Simulation summary

Au5 In1 Sb2 [P2_1/m, monoclinic]
functional: PBEsol
ΔEf: 0.00 eV atom⁻¹

Hg2 Mg1 S1 Se1 Te1 [P1, triclinic]
functional: HSE06
computed band gap: 0.86 eV

La2CoPtO6 [P21/c], (010) surface, 8.7 Å film
functional: PBEsol
computed band gap: 0.00 eV

Ag1 Cu3 In1 [P-1, triclinic], neutral Cu vacancy (VCu) (site 1 of 4), 30-atom cell, from the pure elements
functional: r2SCAN
defect formation energy: 0.70 eV

Ba1 F6 Ga1 Na1 [P312, trigonal], neutral F self-interstitial (F_i), 27-atom cell
functional: HSE06
computed maximum bandgap in the neighbourhood of the Fermi energy: 4.636 eV
computed electronic gap between occupied and empty levels: 3.864 eV
total magnetic moment per cell: 1 Bohr magnetons
max. atomic spin moment ms: 0.661 Bohr magnetons

L12 Fe3Pt, Cd atom occupying a Pt lattice site (CdPt), 1 in 8
functional: PET-OMat-S (machine-learned potential)
ΔE_sub: 1.64 eV

CdZnHg2Se3Te [Cm]
functional: PET-OMAD-S (machine-learned potential)
shear modulus (VRH average): 16.12 GPa
Young's modulus E in the Hill approximation: 43.62 GPa
maximum zone-centre vibrational frequency of the computational cell: 194.8 cm^-1
alloy formation enthalpy from the R3m parent compounds CdHg3Se3Te and CdZn3Se3Te: 3.355 meV/atom
VRH Poisson's ratio: 0.353
polycrystalline P-wave velocity: 3.201 km/s

Fe2TiO5 (iron(III) titanate) [C2/c, monoclinic]
functional: r2SCAN
cell length a: 10.12 Å
cell length b: 5.001 Å
cell parameter along the c axis: 7.022 Å

SrAg2Te2 [P-3m1], (11-20) surface, 13.9 Å film
functional: HISS
conduction band minimum below the vacuum level: 2.83 eV

CsMnBr3 [P63/mmc], neutral Br vacancy, 30-atom cell
functional: N12
remark: not the ground state
computed maximum bandgap in the neighbourhood of the Fermi energy: 0.775 eV
computed electronic gap between occupied and empty levels: 0.049 eV

RhCuSe4 [P2/m], (100) surface, 9.6 Å film
functional: HSE06
density of states N(E) averaged over approximately EF ± 0.2 eV: 0.358 states/eV per atom

ordered MoS0.6Se1.4 [Cm, monoclinic], two-dimensional crystal, 1 layer
functional: r2SCAN
computed minimum direct energy gap: 1.630 eV

InSeO3F [P-1], (001) surface, 13.0 Å film
functional: r2SCAN
remark: doubtful: it includes the strain energy of another functional's geometry
surface formation energy: 0.35 J m-2

Bi2AsTe [R-3m]
functional: PBEsol
remark: without LO-TO splitting
highest-frequency Γ mode without LO–TO splitting: 138 cm^-1

Pt1 S6 Sn1 Zr1 [Cm, monoclinic], two-dimensional crystal, 2 layers
functional: optB88-vdW
E_vac − E_VBM: 6.70 eV

Mo2Sn2Se5S3 [Pm]
functional: r2SCAN+rVV10
ΔEf: -0.36 eV atom⁻¹

Hg1 S1 Se2 Zn2 [P3m1, trigonal], Al atom occupying a Hg lattice site (AlHg), 1 in 4
functional: HSE06
computed maximum bandgap in the neighbourhood of the Fermi energy: 1.337 eV
computed electronic gap between occupied and empty levels: 0.000 eV

Al1 Ba2 Ca1 Ga1 P4 [Cm, monoclinic]
functional: PBEsol
V/N: 24.2 Å3/atom

Pt3 Se10 Zr2 [P-3m1, trigonal], neutral Se on the Pt site (SePt) (site 2 of 2), 45-atom cell
functional: HSE12s
density of states N(E) averaged over approximately EF ± 0.4 eV: 0.098 states/eV per atom

Si3GeC4 [Amm2]
functional: GFN1-xTB (tight binding)
electron effective mass m*: 0.44 mₑ

In1 Mg2 Rh4 Ti1 [P4/mmm, tetragonal], neutral Rh vacancy (VRh), 32-atom cell
functional: vdW-DF3-opt1
density of states N(E) averaged over approximately EF ± 0.4 eV: 0.316 states/eV per atom

N1 Pd1 Ti2 [R-3m, rhombohedral], neutral Ti on the Pd site (TiPd), 28-atom cell, from the pure elements
functional: SevenNet-0 (machine-learned potential)
defect formation energy: 0.52 eV

AsS2 [P21], Zn substituting for As (site 3 of 4), 1 in 8
functional: GW (G0W0@r2SCAN)
computed maximum bandgap in the neighbourhood of the Fermi energy: 1.401 eV
computed electronic gap between occupied and empty levels: 0.662 eV

(100) Mg1 Se3 Zn2 surface [I-4m2, tetragonal], 10.1 Å film
functional: r2SCAN
conduction band minimum below the vacuum level: 3.53 eV